First-principles data

| compound | space group | case | functional | ionization energy [eV] |
|---|---|---|---|---|
| barium palladium selenide Ba2PdSe | R-3m, rhombohedral | (11-20) surface plane, 4.6 Å thick | DFT-PBEsol | 3.40 |
| cadmium mercury sulfide CdHg2S3 | Cc, monoclinic | (010) surface plane, 6.2 Å thick | DFT-HSE06 | 6.12 |
| rubidium strontium tin selenide Rb2SrSn2Se4 | C2/m, monoclinic | (010) surface plane, 8.4 Å thick | rev-vdW-DF2 | 4.12 |
| ordered In0.75Al0.25As (11-20) | P3m1, trigonal | 8.4 Å thick | HISS | 5.83 |
| Ag2HgSiS3Se (010) | Cm, monoclinic | 3.9 Å thick | DFT-r2SCAN | 5.82 |
| mercury zinc telluride HgZn2Te3 | I-4m2, tetragonal | (100) surface plane, 6.6 Å thick | DFT-r2SCAN | 5.24 |
| ordered Mg0.5Cd0.5S (11-20) | R3m, rhombohedral | 4.1 Å thick | DFT-HSE06 | 6.93 |
| LiBaGaP2 | C2/m | (100) surface, 21.6 Å film | DFT (LDA) | 3.49 |
| radium fluoride RaF2 | Fm-3m, cubic | (311) surface plane, 9.5 Å thick | DFT-PBEsol | 5.91 |
| rubidium thulium oxide RbTmO2 | R-3m, rhombohedral | (11-20) surface plane, 3.4 Å thick | DFT-r2SCAN | 3.52 |
| In3P2As (10-10) | P63mc, hexagonal | 3.6 Å thick | DFT-r2SCAN | 5.35 |
| calcium cadmium iodide Ca2CdI6 | C2/m, monoclinic | 2D sheet, layer count 3 | HSE06+D3 | 7.27 |